Task: estimate the DFT (PBEsol) result for neutral B at an interstitial site in thorium diantimonide [Cmme] ((110)-oriented, in-plane biaxial strain of +1.5%, supercell size 24 atoms).
Answer: greatest distance moved by any host atom 0.081 Å

Task: estimate the DFT (PBE) result for a neutral P interstitial in InGaP2 [Cm] (36-atom cell).
Answer: greatest distance moved by any host atom 1.226 Å

Q: What does DFT (PBEsol) give for a neutral Te interstitial in YLaSb2Te2 [P4mm] (24-atom cell)?
A: The greatest distance moved by any host atom is 1.153 Å.

Q: What does DFT (PBEsol) give for neutral O at an interstitial site in Zr3Cu2Zn [Fd-3m] (supercell size: 24 atoms)?
A: The greatest distance moved by any host atom is 0.037 Å.